Simulation summary

S at the Σ9 (114)[1-10] symmetric tilt grain boundary in fcc Cu, substituting for Cu 0.6 Å from the boundary plane, one solute atom per 1.08 nm² | r2SCAN (remark: this method missed its lab check) | E<sub>seg</sub> relative to a substitutional site in bulk Cu (negative if bound): -0.51 eV